At the r²SCAN level, the (10-10) surface plane of Mg3Y3IrPt2 (space group P-62m) (thickness t = 18.9 Å) shows a surface energy of 1.25 J/m2.

At the r2SCAN+rVV10 level, the (10-10) surface plane of LaRu2NiGa4 (space group R-3m) (thickness t = 3.6 Å) (remark: doubtful: it includes the strain energy of another functional's geometry) shows a surface energy of 1.67 J/m2.

According to WC, the (100) surface plane of LaPdGa2Si (space group Imm2) (thickness t = 12.5 Å) (remark: doubtful: it includes the strain energy of another functional's geometry) has a surface energy of 1.26 J/m2.

According to r²SCAN, the (100) surface plane of LiMgCl2Br (space group P21/m) (thickness t = 12.5 Å) has a surface energy of 0.25 J/m2.